Calculated properties

Calculations on the transition state in the aqueous cleavage of the Si-N bond of Si(OH)3-N(SiH3)2 (a cluster model of silicon nitride) by HCl (3 further explicit waters, etchant at 1 mol/L, its parts already together, direct path with no adduct; at this point: Si-Cl forms and Si-N breaks) with ωB97M-V/SMD//B3LYP-D4 yield a WBI of the Si–N bond to the leaving group of 0.20, an IAO charge on the central Si atom of 1.75 e, a charge of the departing N atom in the intrinsic atomic orbital basis of -1.14 e and a Wiberg bond order of the Si–Cl bond being formed of 0.68.

Calculations on the reaction [C2H6N]* + AlMe2(OiPr) → Me* + [C2H6N]AlMe(OiPr) (AlMe2(OiPr) = isopropoxodimethylaluminium) at a full inhibitor layer of bis(dimethylamino)dimethylsilane (bound by SiMe2(NMe2)2 → SiC4H12N* + C2H6N*; 1.3 per nm²) on clean tungsten (110) surface (surface cell area 1.48 nm², p = 10 Pa) with transition-state theory on optB88-vdW//r2SCAN+rVV10 (remark: not checked against measurements; from a constrained structure, not a true saddle; the separated products may be too high; the top may be a constrained point on the way into the layer; with estimated vibrations) yield a log10 of the net rate per site in s⁻¹ at 150 °C, ignoring competing reactions of -10.1, a log10 of the net rate per site in s⁻¹ at 250 °C, ignoring competing reactions of -8.5 and a log10 of the net rate per site in s⁻¹ at 350 °C, ignoring competing reactions of -7.3.